{"formula": "CaBe2Ge2-type SrPt2As2", "xc": "WC", "average DOS within approximately ±0.2 eV of the Fermi level [states/eV per atom]": 0.557}
{"formula": "TaCrN2", "sg": "No. 44", "case": "with the lattice vectors of TaNbN2", "xc": "DFT-r2SCAN", "average DOS within approximately ±0.2 eV of the Fermi level [states/eV per atom]": 0.414, "average Fermi velocity [10⁵ m/s]": 2.412, "near-EF spin polarization [%]": 62.52, "maximum site-projected spin moment [μ_B]": 1.885}
{"formula": "gamma-TiAl", "sg": "No. 123", "case": "under 1.5 GPa pressure", "xc": "DFT-PBE", "average DOS within approximately ±0.2 eV of the Fermi level [states/eV per atom]": 0.908, "average Fermi velocity [10⁵ m/s]": 3.664, "Drude ħω_p (rms average over x, y and z) [eV]": 4.847, "intraband plasma energy for polarisation parallel to the basal plane [eV]": 5.012, "Drude plasma frequency for light polarized along c [eV]": 4.500, "direction-averaged ρλ [10⁻¹⁶ Ω m²]": 8.839}
{"formula": "Y2FeCo3B4", "sg": "No. 21", "case": "[001] axis strained uniaxially by +3.6%", "xc": "revPBE", "average DOS within approximately ±0.2 eV of the Fermi level [states/eV per atom]": 0.392}
{"formula": "TiN", "case": "(001)-plane biaxial strain: -1.5%", "xc": "DFT (LDA)", "average DOS within approximately ±0.2 eV of the Fermi level [states/eV per atom]": 0.374, "average Fermi velocity [10⁵ m/s]": 7.712, "energy relative to the unstrained structure [meV per atom]": 10.58, "mean in-plane stress σ∥ (positive = tensile) [GPa]": -12.94}
{"formula": "WReS2Te2", "sg": "No. 187", "xc": "PBE+D3(BJ)", "average DOS within approximately ±0.2 eV of the Fermi level [states/eV per atom]": 0.334}
{"formula": "Ca3ZrCAs2", "sg": "No. 187", "xc": "DFT-PBEsol", "remark": "doubtful", "average DOS within approximately ±0.2 eV of the Fermi level [states/eV per atom]": 0.397}
{"formula": "WReSe4", "sg": "No. 187", "xc": "r²SCAN+rVV10", "remark": "doubtful: the cells may be in different spin or electronic states, so their differences needn't come from the stated change", "average DOS within approximately ±0.2 eV of the Fermi level [states/eV per atom]": 0.367}
{"formula": "CoNi2Si6", "sg": "P-3m1", "case": "+1.5% biaxial strain in the (0001) plane", "xc": "TPSS", "average DOS within approximately ±0.2 eV of the Fermi level [states/eV per atom]": 0.209}
{"formula": "WPF", "sg": "No. 187", "xc": "DFT (LDA)", "average DOS within approximately ±0.2 eV of the Fermi level [states/eV per atom]": 0.922}
{"formula": "Ni3Au3Sn2", "sg": "No. 6", "case": "(001)-plane biaxial strain: +1%", "xc": "DFT-PBE", "remark": "doubtful: the average over energy may be far from the value at the Fermi level itself, and can even change the other way", "average DOS within approximately ±0.2 eV of the Fermi level [states/eV per atom]": 0.516}
{"formula": "HfSi3C2Ge2", "sg": "No. 156", "xc": "DFT (LDA)", "average DOS within approximately ±0.2 eV of the Fermi level [states/eV per atom]": 0.347}
{"formula": "Nb4TiCN4", "sg": "R3m", "case": "at 7.5 GPa", "xc": "DFT-r2SCAN", "average DOS within approximately ±0.2 eV of the Fermi level [states/eV per atom]": 0.413}
{"formula": "ordered Sn0.5Ge0.5", "sg": "No. 44", "case": "(010)-plane biaxial strain: -1%", "xc": "DFT-r2SCAN", "remark": "doubtful", "average DOS within approximately ±0.2 eV of the Fermi level [states/eV per atom]": 0.066}
{"formula": "FeS", "case": "sheet", "xc": "DFT (LDA)", "average DOS within approximately ±0.2 eV of the Fermi level [states/eV per atom]": 0.501}
{"formula": "PtPd2Ni3Si3", "sg": "Amm2", "case": "+1.12% shear strain between [010] and [001]", "xc": "r²SCAN+rVV10", "average DOS within approximately ±0.2 eV of the Fermi level [states/eV per atom]": 0.239}
{"formula": "zincblende FeN", "sg": "No. 216", "case": "(001)-plane biaxial strain: +1%", "xc": "DFT-r2SCAN", "average DOS within approximately ±0.2 eV of the Fermi level [states/eV per atom]": 0.554, "average Fermi velocity [10⁵ m/s]": 4.035, "energy relative to the unstrained structure [meV per atom]": 1.858, "mean in-plane stress σ∥ (positive = tensile) [GPa]": 3.044}
{"formula": "Mn6PbGe", "sg": "No. 187", "xc": "optB86b-vdW", "average DOS within approximately ±0.2 eV of the Fermi level [states/eV per atom]": 1.093, "near-EF spin polarization [%]": 26.96, "maximum site-projected spin moment [μ_B]": 1.662}
{"formula": "ZrSnP2I2", "sg": "No. 6", "xc": "optB88-vdW", "remark": "doubtful", "average DOS within approximately ±0.2 eV of the Fermi level [states/eV per atom]": 0.339}
{"formula": "Ga3AsSb2", "sg": "No. 156", "xc": "DFT-PBE", "average DOS within approximately ±0.2 eV of the Fermi level [states/eV per atom]": 0.029}
{"formula": "Pb2HgSn2Te5", "sg": "P4mm", "case": "at 4 GPa", "xc": "r²SCAN+rVV10", "average DOS within approximately ±0.2 eV of the Fermi level [states/eV per atom]": 0.266}
{"formula": "CdGeAs2", "sg": "No. 160", "case": "under 12 GPa pressure", "xc": "DFT (LDA)", "average DOS within approximately ±0.2 eV of the Fermi level [states/eV per atom]": 0.237, "average Fermi velocity [10⁵ m/s]": 4.761}
{"formula": "Ge2SbGaTe5", "sg": "P3m1", "case": "+1.5% biaxial strain in the (0001) plane", "xc": "r²SCAN+rVV10", "remark": "doubtful", "average DOS within approximately ±0.2 eV of the Fermi level [states/eV per atom]": 0.195}
{"formula": "Ag2PdSn", "sg": "Pm", "case": "-1% biaxial strain in the (001) plane", "xc": "PBE+SOC", "average DOS within approximately ±0.2 eV of the Fermi level [states/eV per atom]": 0.381}